First-principles data

We ran r²SCAN on the 96 O atoms in melt-quenched amorphous InGaZnO<sub>4</sub> (quench rate 270 K/ps) (pristine, quenched model 7) (remark: such values missed their lab check; a learned potential made the glass) and found that its avg. ¹⁷O QCC magnitude (C_Q, all sites) is 3.76 MHz, its ¹⁷O QCC C_Q (mean magnitude over the 46 oxygen atoms coordinated to 3 metal centers) is 4.94 MHz and its ¹⁷O QCC C_Q (mean magnitude over the 48 oxygen atoms coordinated to 4 metal centers) is 2.70 MHz.